When Zr6InSi (Pm-3) is calculated with HSE, the computed band gap Eg is 0.00 eV.
We ran HISS on ScCoSi (No. 129) (keeping the LuCoSi lattice) and found that its computed band gap Eg is 0.00 eV.
We ran HSE on SrAlAuS₃ (No. 63) and found that its computed band gap Eg is 2.29 eV.
When NaRb₂TlF₆ (No. 148) (biaxially strained by -2.25% in the (0001) plane) is calculated with DD-r²SCANH, the computed band gap Eg is 8.99 eV.
When LiYRhSb (No. 216) is calculated with HSE, the computed band gap Eg is 1.01 eV.
When ScIn₂BN₄ (No. 12) is calculated with HSE, the computed band gap Eg is 1.25 eV.
When AuIrO₂ (No. 194) (keeping the AuAlO₂ lattice) is calculated with LDA+U, the computed band gap Eg is 0.64 eV.
We ran rVV10+U on Ti4ZnInO2 (P-6m2) and found that its computed band gap Eg is 0.00 eV.
We ran HSE on ZrRuIrIn (No. 119) and found that its computed band gap Eg is 0.00 eV.
We ran HSE06+D3 on HgPtCl₆ (No. 12) (-1.5% [001] uniaxial strain) and found that its computed band gap Eg is 2.57 eV.
We ran r²SCAN on CuAgZn2 (Fm-3m) (on the lattice of PdAgZn2) and found that its computed band gap Eg is 0.00 eV.
When Mg3HgO4 (C2/m) is calculated with DD-r²SCANH, the computed band gap Eg is 3.10 eV.
We ran LDA on Rh₃Pt₃Au₂Zn₄ (No. 139) and found that its computed band gap Eg is 0.00 eV.
We ran optB88-vdW on Hf₄CuN₂S (No. 187) and found that its computed band gap Eg is 0.00 eV.
We ran r²SCAN on Pb2TiNbO6 (P4/mmm) (+2% biaxial strain in the (001) plane) and found that its computed band gap Eg is 0.00 eV.
We ran HSE on ZnAl2S4 (P-42m) (on the lattice of ZnAl2Se4) and found that its computed band gap Eg is 3.30 eV. Measurements on unstrained ZnAl2S4 (layered hexagonal) find a band gap of 4.36 eV.
We ran r²SCAN+SOC on IrIn₂ (No. 12) (biaxially strained by +3% in the (001) plane) and found that its computed band gap Eg is 0.00 eV.
We ran HISS on Zr2Fe2Ga (C2/m) and found that its computed band gap Eg is 0.00 eV.
When WMoPt4 (P4/mmm) (+2.4% uniaxial strain along [001], other dimensions held) is calculated with PBEsol+SOC, the computed band gap Eg is 0.00 eV.
When Li₂MgBr₂Cl₂ (No. 65) is calculated with DD-RSH-CAM, the computed band gap Eg is 7.93 eV.
When Sc₂Ni₂Te (No. 187) is calculated with HSE12s, the computed band gap Eg is 0.00 eV.
We ran AM05 on Al₄Sb₃As (No. 166) and found that its computed band gap Eg is 0.00 eV.
When W₄MoN₅ (No. 187) is calculated with HSE, the computed band gap Eg is 0.00 eV.
We ran r²SCAN+rVV10 on Al2TeSe (C2) and found that its computed band gap Eg is 0.00 eV.
We ran LDA on TiZr₅C₃ (No. 146) (keeping the TiTa₅C₃ lattice) and found that its computed band gap Eg is 0.00 eV.
We ran OFR2 on Y₂AsTe (No. 166) and found that its computed band gap Eg is 0.00 eV.
We ran HSE06+D3(BJ) on Hf₂TaSe₃Te₃ (No. 156) (ε_biax = -4.5% in the (0001) plane, all other strains zero) and found that its computed band gap Eg is 0.00 eV.
We ran MS-PBEl on Ti₂Ru₃Al (No. 123) and found that its computed band gap Eg is 0.00 eV.
We ran HSE on CuAl₇ (No. 65) and found that its computed band gap Eg is 0.00 eV.
We ran GW (G0W0@r²SCAN) on ZnPbF₆ (No. 148) and found that its computed band gap Eg is 5.15 eV.
When nickel trifluoride (NiF₃) (No. 167) (keeping the PdF₃ lattice) is calculated with LDA, the computed band gap Eg is 0.00 eV.
We ran HSE on MgAs₂O₆ (No. 162) (-1.6% [112̄0] uniaxial strain) and found that its computed band gap Eg is 5.60 eV.